Simulation summary

crystal & system & theory & remark & isotropic hyperfine constant a(²⁹Si) [MHz] & anisotropic part b of the silicon-29 hyperfine interaction (where A∥ = a + 2b) [MHz] \\
\hline
Si & Cd interstitial defect (Cd$_\text{i}$), charge +1, spin 1/2, about Td symmetry, nucleus: Si with 4 Si at 2.35 Å, 9.73 Å from the atom with the most spin, mean of 12 alike & r²SCAN on HSE06 geometries & this charge is never the stable one; probably depends on the cell's size; the isotropic part lacks core polarization & -3.75 & -0.32 \\